{"formula": "Si on the Al site at the Σ3 (112)[1-10] symmetric tilt grain boundary of CsCl-type NiAl", "case": "solute coverage 2.49 atoms/nm²", "xc": "r2SCAN meta-GGA", "closest Si-Ni approach [Å]": 2.33, "closest Si-Al approach [Å]": 2.60, "segregation-induced normal expansion of the grain boundary, relative to the undecorated boundary [Å]": -0.03}